DFT results

According to DFT (LDA), tetragonal BaSrZr2O6 (P4/mmm, tetragonal) (remark: doubtful) has a hole conductivity effective mass (directional harmonic mean) of 1.169 m_0. According to DFT-r2SCAN, monoclinic Sc3InAlN5 (Cm, monoclinic) (+1.2% equibiaxial strain in (100)) has a hole conductivity effective mass (directional harmonic mean) of 0.509 m_0, a strain energy Es of 4.177 meV/atom and a mean in-plane stress σ∥ (positive = tensile) of 5.236 GPa. According to DFT-PBEsol, AlF3 (Pm-3m) (remark: doubtful) has a hole conductivity effective mass (directional harmonic mean) of 2.667 m_0. At the PBE+D3(BJ) level, trigonal Sn3S5Se (P3m1, trigonal) shows a hole conductivity effective mass (directional harmonic mean) of 0.549 m_0. At the DFT-PBE level, wurtzite MgTe (P63mc) (-0.5% biaxial strain in the (0001) plane) shows a hole conductivity effective mass (directional harmonic mean) of 0.456 m_0, a strain energy Es of 0.339 meV/atom and a mean in-plane stress σ∥ (positive = tensile) of -0.301 GPa. At the DFT-PBEsol level, 4H-BaMnO3 (remark: not the ground state; doubtful: the gap is so narrow that the bands may be inverted) shows a hole conductivity effective mass (directional harmonic mean) of 1.906 m_0. According to DFT-PBE, orthorhombic CaMgF4 (Cmc21, orthorhombic) (at 8 gigapascals) (remark: doubtful) has a hole conductivity effective mass (directional harmonic mean) of 2.916 m_0. According to LDA (VWN), orthorhombic NaZnHCl2 (Pmmm, orthorhombic) has a hole conductivity effective mass (directional harmonic mean) of 1.219 m_0. According to PBE+D3(BJ), triclinic ReSSe (P-1, triclinic) has a hole conductivity effective mass (directional harmonic mean) of 0.994 m_0. At the DFT-PBE level, monoclinic Ga2AlBN4 (Pm, monoclinic) (-2% equibiaxial strain in (001)) (remark: doubtful) shows a hole conductivity effective mass (directional harmonic mean) of 0.589 m_0. According to DFT-PBEsol, InAlSb2 (Cm) (+0.75% biaxial strain in the (010) plane) has a hole conductivity effective mass (directional harmonic mean) of 0.078 m_0, a strain energy Es of 1.036 meV/atom and a mean in-plane stress σ∥ (positive = tensile) of 0.701 GPa. According to DFT-PBE, hexagonal Na2OsO4 (P-62m, hexagonal) (-2.4% equibiaxial strain in (0001)) (remark: doubtful: the gap is so narrow that the bands may be inverted) has a hole conductivity effective mass (directional harmonic mean) of 1.420 m_0. At the DFT (LDA) level, demicheleite-(Cl) (BiSCl) (Pnma) (-4.5% uniaxial strain along [010], other dimensions held) shows a hole conductivity effective mass (directional harmonic mean) of 0.479 m_0, a strain energy Es of 13.82 meV/atom and a stress along the uniaxial loading direction (positive for tension) of -4.308 GPa. At the DFT-PBE level, SnSi7C8 (Pm) shows a hole conductivity effective mass (directional harmonic mean) of 0.667 m_0. According to GLLB-SC, rhombohedral BiAlO3 (R3m, rhombohedral) (+0.5% equibiaxial strain in (0001)) (remark: doubtful) has a hole conductivity effective mass (directional harmonic mean) of 1.485 m_0. According to LAK, rhombohedral Sr2HgB2O6 (R-3m, rhombohedral) (remark: doubtful) has a hole conductivity effective mass (directional harmonic mean) of 1.356 m_0. At the DFT-PBEsol level, orthorhombic Sr2HfTiO6 (Amm2, orthorhombic) (remark: doubtful) shows a hole conductivity effective mass (directional harmonic mean) of 1.335 m_0. At the DFT-r2SCAN level, tetragonal CsKMgSe2 (P-4m2, tetragonal) (at 4.5 gigapascals) (remark: doubtful) shows a hole conductivity effective mass (directional harmonic mean) of 1.223 m_0. According to GLLB-SC, a sheet of Ba2SnGeSe4 (on the lattice of Ba2SnGeS4) (remark: doubtful: the gap is so narrow that the bands may be inverted) has a hole conductivity effective mass (directional harmonic mean) of 0.116 m_0. At the DFT (LDA) level, CsYHgSe3 (Cmcm) (-1% biaxial strain in the (001) plane) shows a hole conductivity effective mass (directional harmonic mean) of 0.371 m_0, a strain energy Es of 1.307 meV/atom and a mean in-plane stress σ∥ (positive = tensile) of -0.738 GPa. At the DFT-r2SCAN level, HfSiC2 (P3m1) shows a hole conductivity effective mass (directional harmonic mean) of 0.607 m_0. According to DFT-PBEsol, tetragonal ordered Hf0.5Ti0.5O2 (I-4m2, tetragonal) (+0.75% shear deformation between [110] and [001]) (remark: doubtful) has a hole conductivity effective mass (directional harmonic mean) of 2.552 m_0. According to DFT-PBEsol, monoclinic CaHfTa2O8 (P2, monoclinic) has a hole conductivity effective mass (directional harmonic mean) of 2.410 m_0. According to PW91, tetragonal ordered Na0.4Li0.6F (I4/mmm, tetragonal) ((001)-plane biaxial strain: +3%, cell clamped out of plane) (remark: doubtful) has a hole conductivity effective mass (directional harmonic mean) of 3.485 m_0. At the mBJ level, triclinic CdSnSiGeO7 (P1, triclinic) (+2.4% [010] uniaxial strain, lateral dimensions fixed) (remark: doubtful) shows a hole conductivity effective mass (directional harmonic mean) of 2.507 m_0. According to RPBE+D3, Na2Zn2CSe (P4mm) (+1.2% uniaxial strain along [001]) has a hole conductivity effective mass (directional harmonic mean) of 0.723 m_0. At the optB86b-vdW level, tetragonal HgZnSiSe2S2 (P-4, tetragonal) shows a hole conductivity effective mass (directional harmonic mean) of 0.583 m_0. According to DFT-PBEsol, tetragonal Ba2TiSnO6 (P4/mmm, tetragonal) (+1.5% equibiaxial strain in (001)) (remark: doubtful) has a hole conductivity effective mass (directional harmonic mean) of 1.092 m_0. At the DFT-PBEsol level, monoclinic ScInAlN3 (Cm, monoclinic) (-2.4% equibiaxial strain in (001)) shows a hole conductivity effective mass (directional harmonic mean) of 0.955 m_0, a strain energy Es of 15.83 meV/atom and a mean in-plane stress σ∥ (positive = tensile) of -9.758 GPa. At the DFT (LDA) level, trigonal Ge2Ga2O5 (P-3m1, trigonal) shows a hole conductivity effective mass (directional harmonic mean) of 1.036 m_0. At the DFT-PBEsol level, monoclinic LaLi2GaO4 (C2/m, monoclinic) (at 10 gigapascals) (remark: doubtful) shows a hole conductivity effective mass (directional harmonic mean) of 2.646 m_0. At the DFT-PBE level, tetragonal LiInO2 (P4/nmm, tetragonal) (remark: doubtful) shows a hole conductivity effective mass (directional harmonic mean) of 2.704 m_0.